Task: estimate the HSE06 on r2SCAN geometries result for an O atom (bonded to 3 In; 3.43 Å from the defect) at an O vacancy holding one H (charge -1; as H on metal; the missing O was bonded to 3 In and 1 Zn; nearest metals Zn at 1.6 Å, In at 2.0 Å, In at 2.3 Å, In at 2.5 Å and Ga at 3.6 Å) in InGaZnO4 with an amorphous structure (remark: such values missed their lab check; a learned potential made the glass; metals trap two of the electrons, and in HSE06 such forms are almost never as stable as charge +1).
Answer: ¹⁷O quadrupole coupling C_Q (eQV_zz/h) 5.16 MHz